First-principles data

| crystal | space group | case | method | remark | result |
|---|---|---|---|---|---|
| niobium trialuminide | I4/mmm, No. 139 | osmium diffusion via vacancies, replacing aluminum, with an aluminum-site vacancy as its partner | RPBE on r2SCAN geometries | not checked against measurements; activation energies built on it missed their lab check | migration energy in the (001) plane 1.26 eV; upper bound on the migration barrier for three-dimensional diffusion 1.53 eV; energy of the highest solute–vacancy exchange transition state above the lowest-energy solute–vacancy pair 1.26 eV |
| iridium(IV) oxide | P4_2/mnm, No. 136 | diffusion of interstitial tantalum | RPBE on r2SCAN geometries | not checked against measurements; a structure wasn't relaxed in its final electronic state | E_m along [001] 0.68 eV; E_m (3D) 0.92 eV; solution energy at the highest saddle point, relative to bulk Ta 1.00 eV |
| RuTi | Pm-3m, No. 221 | indium diffusion via vacancies, replacing titanium, with a titanium-site vacancy as its partner | PBEsol on r2SCAN geometries | not checked against measurements; an upper bound; activation energies built on it missed their lab check | E_m (3D) 2.60 eV; energy of the highest solute–vacancy exchange transition state above the lowest-energy solute–vacancy pair 2.41 eV |
| zinc-blende GaAs | F-43m | Ni migration by the interstitial mechanism, path: the lowest for long-range travel, charge 0 | r2SCAN meta-GGA | - | migration barrier E_m 0.47 eV |
| diffusion of the Cu vacancy along the coincidence interface of Al-terminated θ-CuAl2(001) with Ti(0001) | - | matched at 3:15 surface cells, rotated by 15°, Ti strained by 0.1% and -3.6% | DFT (PBEsol) | the same calculation in r2SCAN missed its lab check; an idealized interface; metastable, as the host can rebuild around the defect; not relaxed in its magnetic state; the interface was relaxed in a higher electronic state | activation energy for migration along [010] 1.58 eV; activation energy for migration along [-100] 1.58 eV; migration barrier along the easiest direction, referenced to bulk 0.80 eV; migration barrier in the easiest direction minus the bulk's, plus the segregation energy 0.61 eV |
| Ta2AlC | P6_3/mmc, No. 194 | diffusion of interstitial iron | RPBE on r2SCAN geometries | not checked against measurements | migration energy in the (001) plane 0.35 eV; upper bound on the migration barrier for three-dimensional diffusion 5.63 eV; solution energy at the highest saddle point, relative to bulk Fe 1.91 eV |
| WSi2 | I4/mmm | Re migration by the vacancy mechanism, on W's site, paired with a vacancy of W | optB86b-vdW on r2SCAN geometries | not checked against measurements; a structure wasn't relaxed in its final electronic state; an upper bound; activation energies built on it missed their lab check | migration energy in the (001) plane 6.60 eV; upper bound on the migration barrier for three-dimensional diffusion 9.26 eV; energy of the highest solute–vacancy exchange transition state above the lowest-energy solute–vacancy pair 6.22 eV |
| diffusion of the O self-interstitial along the Σ13 (510)[001] symmetric tilt grain boundary in rock-salt MgO | - | charge state q = 0 | HSE06 hybrid DFT | the same calculation in r2SCAN missed its lab check; not relaxed in its magnetic state; a lower path may exist | activation energy for migration along [001] 1.77 eV; migration barrier along the easiest direction, referenced to bulk 0.23 eV; migration barrier in the easiest direction minus the bulk's, plus the segregation energy -1.90 eV |